Computed values

r2SCAN0 gives Pb at the Y position (site 1 of 2) in lanthanum yttrium oxide La<sub>3</sub>YO<sub>6</sub> in R-3, rhombohedral (1 out of 4) a calculated gap between filled and empty levels of 2.063 eV, a net spin moment of the cell of 1 μB and a largest spin moment on one atom of 0.233 μB.

GGA-PBEsol gives a neutral Si antisite on the Ge site in La<sub>6</sub>SiGe<sub>2</sub>Se<sub>3</sub> in C2/m, monoclinic (calculated in a cell of 36 atoms) a calculated gap between filled and empty levels of 0.000 eV.

WC predicts that In<sub>7</sub>AlP<sub>4</sub>As<sub>4</sub> in Pm, monoclinic has a calculated gap between filled and empty levels of 0.145 eV.

GGA-PBEsol predicts that Sb at the Cu position in calcium copper platinum oxide CaCuPtO<sub>4</sub> in Imma, orthorhombic (1 out of 4) (remark: doubtful: the moment doesn't fit the electron count, so bands are partly filled on this k-mesh) has a calculated gap between filled and empty levels of 0.000 eV and a calculated widest gap near the Fermi level of 0.237 eV.

r2SCAN meta-GGA gives As at the S position (next to 1 Cu, 1 Hf and 2 Sc) in scandium copper hafnium sulfide ScCuHfS<sub>4</sub> in Imma, orthorhombic (1 out of 16) a calculated gap between filled and empty levels of 0.000 eV.

mBEEF gives N substituting for O (5-fold site) in Rb3FeO3 in C2/m (1 in 12) a calculated gap between filled and empty levels of 0.757 eV.

DFT-LDA gives Sr substituting for Ba in BaSi2 in P4332 (1 in 8) a calculated gap between filled and empty levels of 0.048 eV.

HSE06 hybrid DFT predicts that a neutral missing La atom in double perovskite LiLa<sub>2</sub>RuO<sub>6</sub> (calculated in a cell of 40 atoms) (remark: not the ground state) has a calculated gap between filled and empty levels of 0.904 eV, a net spin moment of the cell of 9 μB and a largest spin moment on one atom of 1.747 μB.

HSE06+D3(BJ) predicts that tetradymite-type Sb<sub>2</sub>SeTe<sub>2</sub> has a calculated gap between filled and empty levels of 0.169 eV.

HSE06 hybrid DFT gives Sn substituting for Ga (site 3 of 4) in In2Ga2P3As in P1 (1 in 8) a calculated gap between filled and empty levels of 0.000 eV.

rMS-RPBEl gives a neutral missing In atom (site 3 of 4) in indium gallium antimonide In<sub>2</sub>GaSb<sub>3</sub> in P3m1, trigonal (calculated in a cell of 36 atoms) a calculated gap between filled and empty levels of 0.000 eV.

HSE06 hybrid DFT gives W at the Mg position (6-fold site) in magnesium niobium oxide Mg<sub>3</sub>Nb<sub>6</sub>O<sub>11</sub> in P-3m1, trigonal (1 out of 6) a calculated gap between filled and empty levels of 0.181 eV, a net spin moment of the cell of 2 μB and a largest spin moment on one atom of 1.153 μB.

GGA-PBEsol predicts that a neutral As-on-Ca antisite (10-fold site) in Ca2Zn2As3 in P-1 (28-atom cell) has a calculated gap between filled and empty levels of 0.000 eV.

r2SCAN meta-GGA gives Bi at the Te position in Ag<sub>2</sub>ZnGeTe<sub>4</sub> in I-4, tetragonal (1 out of 16) a calculated gap between filled and empty levels of 0.000 eV.

rev-vdW-DF2 predicts that a neutral Sn antisite on the S site (next to 5 Pb) in lead tin sulfide Pb<sub>3</sub>SnS<sub>4</sub> in Amm2, orthorhombic (calculated in a cell of 24 atoms) (remark: doubtful: the moment doesn't fit the electron count, so bands are partly filled on this k-mesh) has a calculated gap between filled and empty levels of 0.000 eV.

OFR2 predicts that a neutral In interstitial in In<sub>5</sub>AlAs<sub>5</sub>Sb in P3m1, trigonal (calculated in a cell of 36 atoms) has a calculated gap between filled and empty levels of 0.000 eV.

N12 predicts that a neutral missing Ga atom (site 1 of 4) in In<sub>4</sub>Ga<sub>4</sub>As<sub>7</sub>Sb in Pm, monoclinic (calculated in a cell of 32 atoms) has a calculated gap between filled and empty levels of 0.000 eV.

GGA-PBEsol predicts that As at the N position (site 1 of 4) in indium gallium nitride In<sub>6</sub>GaN<sub>7</sub> in I-4m2, tetragonal (doped with 14.3% arsenic) has a calculated gap between filled and empty levels of 0.000 eV.

DD-RSH-CAM predicts that Er at the Mo position in powellite (calcium molybdate) (1 out of 8) has a calculated gap between filled and empty levels of 2.113 eV, a net spin moment of the cell of 6 μB and a largest spin moment on one atom of 2.981 μB.

PBE0-1/3 gives Te at the Ca position in cubic calcium fluoride (1 out of 8) a calculated gap between filled and empty levels of 4.122 eV, a net spin moment of the cell of 2 μB and a largest spin moment on one atom of 0.642 μB.

HSE06 hybrid DFT predicts that Ba substituting for K in KNaCd2Sb2 in P-3m1 (1 in 4) has a calculated gap between filled and empty levels of 0.000 eV.

MN15 gives a neutral missing Rb atom (site 1 of 2) in RbSbS<sub>2</sub> in P-1, triclinic (calculated in a cell of 32 atoms) a calculated gap between filled and empty levels of 2.271 eV, a net spin moment of the cell of 1 μB and a largest spin moment on one atom of 0.229 μB.

vdW-DF2 gives a neutral missing Te atom (next to 4 Ge and 2 Sn) in SnGe<sub>3</sub>SeTe<sub>3</sub> in Cm, monoclinic (calculated in a cell of 48 atoms) a calculated gap between filled and empty levels of 0.097 eV.

GGA-PBEsol gives Pb substituting for Ga (site 2 of 2) in Ga3AlAs2Sb2 in C2 (1 in 12) a calculated gap between filled and empty levels of 0.000 eV.